Simulation summary

## MgCu2SiSe4 (Pmn21), C substituting for Si, 1 in 4
HSE results
substitution energy: 4.31 eV

## ZrPS (C2/m), neutral S vacancy, 30-atom cell
r²SCAN results
density of states within about 0.4 eV of the Fermi energy: 0.191 states/eV per atom

## gamma2-Mn5Al8 (R3m), Li substituting for Al (next to 7 Al and 5 Mn), 1 in 16
PBEsol+DMFT results
largest screened d-shell local moment in the paramagnetic phase: 2.594 Bohr magnetons
largest unscreened (instantaneous) d-shell local moment: 3.022 Bohr magnetons

## monoclinic hafnium triselenide (HfSe3) (P21/m, #11), Bi_{Se} (site 2 of 3), site fraction 1/24
PET-OMat-S+D3(BJ) (machine-learned potential) results
substitution energy: 0.88 eV

## Rb2SrSn2Se4 (C2/m), (010) surface, 4.2 Å film
HSE results
computed energy gap: 1.78 eV

## (100) monoclinic TaNi4Ga surface (C2/m, #12), film 8.5 angstroms in thickness
r2SCAN+rVV10 results
density of states within about 0.2 eV of the Fermi energy: 0.619 states/eV per atom

## tetragonal Ta4Al5 (I4/mmm, #139)
GGA-PBEsol results
remark: without LO-TO splitting
maximum zone-center phonon frequency (no LO-TO splitting): 350 cm⁻¹

## (100) tetragonal HfGaAl surface (P4/nmm, #129), film 9.6 angstroms in thickness
r2SCAN+SOC results
density of states within about 0.2 eV of the Fermi energy: 0.548 states/eV per atom